DFT results

| Crystal | Space group | Functional | Result |
|---|---|---|---|
| TiCo4Ga3 intermetallic | I4/mmm, #139 | DFT (r2SCAN) | DOS(E_F) 0.28 per eV per atom |
| barium dysprosium telluride (BaDy2Te4) | Pnma, #62 | r²SCAN+rVV10 | shortest Dy–Te bond length 3.03 angstrom; shortest Ba–Te bond length 3.52 angstrom |
| Ca5MgAg4 intermetallic | P4/mmm, #123 | DFT (r2SCAN) | real part of the relative permittivity at 633 nm -8.2; imaginary dielectric function ε_2(633 nm) 7.1 |
| NiPd3Zn12 | P4/mmm | DFT (r2SCAN) | ω_p 8.15 eV; Fermi-surface rms average of v_F 11.0 ×10⁵ m/s; bulk resistivity × electron mean free path 8.29 ×10⁻¹⁶ Ω m²; minimum plasma frequency 7.96 eV; highest plasma frequency ω_p in any direction 8.25 eV; product of bulk resistivity and mean free path (ρ_0λ) along the optimal axis 8.04 ×10⁻¹⁶ Ω m² |
| Nd4Mg3Co2 intermetallic | P2/m, #10 | DFT (r2SCAN) | C11 56.0 GPa; C12 36.0 GPa; C13 32.3 GPa; C22 63.1 GPa; C23 31.5 GPa; C33 51.1 GPa |
| Sr2RhPt3Bi4 intermetallic | P-4m2, #115 | r²SCAN+rVV10 | Sr 4d projected DOS at the Fermi level (states/eV per Sr atom) 0.42; Rh 4d projected DOS at the Fermi level (states/eV per Rh atom) 1.11; Pt 5d projected DOS at the Fermi level (states/eV per Pt atom) 0.35; Bi 6s projected DOS at the Fermi level (states/eV per Bi atom) 0.060; Bi 6p projected DOS at the Fermi level (states/eV per Bi atom) 0.49 |
| BaPtZn2Ga intermetallic | Imm2, #44 | DFT (r2SCAN) | volume-specific absorption cross-section σ_abs/V of a small sphere in H₂O (400–700 nm) 24 μm²/μm³; volume-specific absorption cross-section σ_abs/V of a small sphere in H₂O (700–1350 nm) 4.0 μm²/μm³ |
| Nb5W3 intermetallic | P4/mmm, #123 | DFT (r2SCAN) | mean Nb Bader volume 15.6 Å3; mean W Bader volume 19.7 Å3 |
| Cu1 Mg1 O10 Si4 | P4/ncc, #130 | DFT (r2SCAN) | calculated E_g (direct) 2.72 eV |
| CeHg2 intermetallic | P6/mmm, #191 | DFT (r2SCAN) | number of 5d electrons per cerium atom in filled states 2.6; centroid of the occupied Ce 5d PDOS (E_F = 0) -2.20 eV; number of 4f electrons per cerium atom in filled states 1.2; centroid of the occupied Ce 4f PDOS (E_F = 0) -0.39 eV; number of 5d electrons per mercury atom in filled states 9.9; centroid of the occupied Hg 5d PDOS (E_F = 0) -7.78 eV |
| cesium titanium sulfide (Cs2Ti2S9) | R3, #146 | r²SCAN+rVV10 | E_f -1.16 eV atom⁻¹ |
| Ba4Rh2AgZn intermetallic | P-6m2, #187 | r²SCAN+rVV10 | shortest Rh–Ag bond length 2.61 angstrom; shortest Rh–Zn bond length 2.61 angstrom; shortest Ba–Rh bond length 3.32 angstrom |
| C8H8CdN4S2 | C2/c, #15 | r²SCAN+rVV10 | average Bader charge of Cd 1.24 e; average Bader charge of C 0.22 e; average Bader charge of N -1.31 e; average Bader charge of H 0.25 e; average Bader charge of S 0.13 e |
| MgRhZn4 intermetallic | Pmma, #51 | DFT (r2SCAN) | volume-specific absorption cross-section σ_abs/V of a small sphere in H₂O (400–700 nm) 15 μm²/μm³; volume-specific absorption cross-section σ_abs/V of a small sphere in H₂O (700–1350 nm) 3.9 μm²/μm³ |
| Sc6Ir5Pt intermetallic | Cmmm, #65 | DFT (r2SCAN) | calculated band-gap energy (incl. SOC) 0.00 eV |
| As1 S2 Se3 Sn6 | C2/m, #12 | r²SCAN+rVV10 | principal component of the electric field gradient at the arsenic site -3.11 ×10²¹ V/m²; η of the EFG at As 0.87; As NQCC (absolute value) 23.4 MHz; position of the highest-frequency peak in the arsenic NQR spectrum 13.1 MHz; principal component of the electric field gradient at the sulfur site -0.74 ×10²¹ V/m²; η of the EFG at S 0.48 |
| Ti4CuAuN2 | P-6m2 | DFT (r2SCAN) | average Bader charge of Ti 1.51 e; average Bader charge of Cu -1.07 e; average Bader charge of Au -1.18 e; average Bader charge of N -1.90 e |
| I1 O6 Rb1 Sn1 | P6_322, #182 | DFT (r2SCAN) | electron effective mass m* 0.61 m0 |
| CrB-type ThRh | - | DFT (r2SCAN) | C11 198 GPa; C12 77.9 GPa; C13 129 GPa; C22 130 GPa; C23 99.4 GPa; C33 174 GPa |
| magnesium iron oxide (Mg2FeO4) | Fd-3m, #227 | r²SCAN+U | reflectivity for light of wavelength 450 nm 6 %; reflectivity for light of wavelength 550 nm 1 %; reflectivity for light of wavelength 633 nm 20 %; reflectivity for light of wavelength 650 nm 45 % |
| Tl2ZrI2Cl4 | C2/m | r²SCAN+rVV10 | effective hole mass along a direction tilted 2° from the c axis 0.38 m0; effective mass of holes in the b direction 4.4 m0; hole effective mass at 2° from the normal to the bc plane 5.9 m0 |
| Ce4CmO10 | I4/mmm, #139 | DFT (r2SCAN) | energy separation to the next valence band of the same spin 0.18 eV |
| Ti2Cr3Mn intermetallic | R-3m, #166 | DFT (r2SCAN) | DOS(E_F) 0.43 per eV per atom |
| barium praseodymium tin sulfide (BaPrSn2S6) | Pmc2_1, #26 | DFT (r2SCAN) | shortest Sn–S bond length 2.45 angstrom; shortest Pr–S bond length 2.90 angstrom; shortest Ba–S bond length 3.15 angstrom |